Simulation summary

rhombohedral In6GaPAs6 (space group R3m); PET-OMat-S (machine-learned potential); shear modulus (VRH average): 27.00 GPa; polycrystalline Young's modulus (Hill): 68.73 GPa; second-order elastic constant C11: 89.83 GPa; second-order elastic constant C12: 31.61 GPa; second-order elastic constant C13: 27.31 GPa; second-order elastic constant C33: 101.6 GPa
tetragonal scandium gallium nitride ScGaN2 (space group P4/mmm), on the lattice of ScInN2; PET-OMAD-S (machine-learned potential); shear modulus (VRH average): 88.96 GPa; polycrystalline Young's modulus (Hill): 209.4 GPa; second-order elastic constant C11: 287.9 GPa; second-order elastic constant C12: -38.17 GPa; second-order elastic constant C13: 80.51 GPa; second-order elastic constant C33: 152.1 GPa
orthorhombic In2AlSbAs2 (space group Imm2); PET-OMat-S (machine-learned potential); shear modulus (VRH average): 26.22 GPa; polycrystalline Young's modulus (Hill): 66.69 GPa; ν_H: 0.272; Vickers hardness predicted by an empirical model: 3.959 GPa; longitudinal sound velocity v_l (polycrystalline): 4.117 km/s; transverse sound velocity v_t of the polycrystalline aggregate: 2.305 km/s
LaIn3B4O12 (space group R32); SevenNet-l3i5 (machine-learned potential); shear modulus (VRH average): 30.55 GPa; polycrystalline Young's modulus (Hill): 85.43 GPa; second-order elastic constant C11: 236.3 GPa; second-order elastic constant C12: 155.9 GPa; second-order elastic constant C13: 95.05 GPa; second-order elastic constant C33: 154.7 GPa
WTiCAl (space group R3m); PET-MAD-S 1.6 (machine-learned potential); shear modulus (VRH average): 92.97 GPa; polycrystalline Young's modulus (Hill): 231.6 GPa; second-order elastic constant C11: 273.4 GPa; second-order elastic constant C12: 48.35 GPa; second-order elastic constant C13: 110.7 GPa; second-order elastic constant C33: 293.1 GPa
Zn3HgSe4 (space group Pm); Stillinger-Weber (force field); shear modulus (VRH average): 26.26 GPa; polycrystalline Young's modulus (Hill): 69.37 GPa
trigonal Sn2PbSeTe2 (space group P3m1); PET-OMat-S (machine-learned potential); shear modulus (VRH average): 13.55 GPa; polycrystalline Young's modulus (Hill): 35.23 GPa; second-order elastic constant C11: 58.58 GPa; second-order elastic constant C12: 19.79 GPa; second-order elastic constant C13: 22.67 GPa; second-order elastic constant C33: 30.18 GPa
cubic palladium(II) selenide (space group Fm-3m); PET-OMAD-S (machine-learned potential); shear modulus (VRH average): 25.16 GPa; polycrystalline Young's modulus (Hill): 70.52 GPa; second-order elastic constant C11: 245.4 GPa; second-order elastic constant C12: 56.01 GPa; second-order elastic constant C44: 5.65 GPa; ν_H: 0.401
trigonal ZrSi3C2Ge2 (space group P3m1); PET-MAD-S 1.6 (machine-learned potential); shear modulus (VRH average): 39.99 GPa; polycrystalline Young's modulus (Hill): 108.5 GPa; second-order elastic constant C11: 185.5 GPa; second-order elastic constant C12: 88.36 GPa; second-order elastic constant C13: 74.25 GPa; second-order elastic constant C33: 311.3 GPa
rock-salt YAs (space group Fm-3m); SevenNet-0 (machine-learned potential); shear modulus (VRH average): 34.55 GPa; polycrystalline Young's modulus (Hill): 89.46 GPa; second-order elastic constant C11: 144.2 GPa; second-order elastic constant C12: 36.79 GPa; second-order elastic constant C44: 25.52 GPa; ν_H: 0.295
tetragonal copper zinc titanium sulfide Cu2ZnTiS4 (space group I-42m); DFT (r2SCAN); shear modulus (VRH average): 23.77 GPa; polycrystalline Young's modulus (Hill): 65.19 GPa; second-order elastic constant C11: 107.3 GPa; second-order elastic constant C12: 77.94 GPa; second-order elastic constant C13: 71.74 GPa
orthorhombic Hf-Al compound Hf3Al5 (space group Pmmm); MACE-MPA-0 (machine-learned potential); shear modulus (VRH average): 73.99 GPa; polycrystalline Young's modulus (Hill): 183.9 GPa; ν_H: 0.243; longitudinal sound velocity v_l (polycrystalline): 5.294 km/s; transverse sound velocity v_t of the polycrystalline aggregate: 3.084 km/s; θ_D from the mean sound velocity: 389.4 K
tetragonal Ge3C (space group P-4m2); vdW-DF; shear modulus (VRH average): 53.82 GPa; polycrystalline Young's modulus (Hill): 129.4 GPa; second-order elastic constant C11: 135.3 GPa; second-order elastic constant C12: 42.49 GPa; second-order elastic constant C13: 41.90 GPa; second-order elastic constant C33: 129.7 GPa
orthorhombic AsTaF8 (space group Cmmm); PET-MAD-S 1.6+D3(BJ) (machine-learned potential); shear modulus (VRH average): 13.69 GPa; polycrystalline Young's modulus (Hill): 33.32 GPa; ν_H: 0.217
hexagonal KSn2AsBr2 (space group P-6m2); SevenNet-l3i5 (machine-learned potential); shear modulus (VRH average): 2.84 GPa; polycrystalline Young's modulus (Hill): 8.20 GPa; second-order elastic constant C11: 32.11 GPa; second-order elastic constant C12: 19.11 GPa; second-order elastic constant C13: 17.06 GPa; second-order elastic constant C33: 41.84 GPa
rhombohedral bismuth aluminum oxide BiAl3O6 (space group R3); SevenNet-0 (machine-learned potential); shear modulus (VRH average): 83.92 GPa; polycrystalline Young's modulus (Hill): 214.2 GPa; second-order elastic constant C11: 318.1 GPa; second-order elastic constant C12: 129.6 GPa; second-order elastic constant C13: 75.26 GPa; second-order elastic constant C33: 257.5 GPa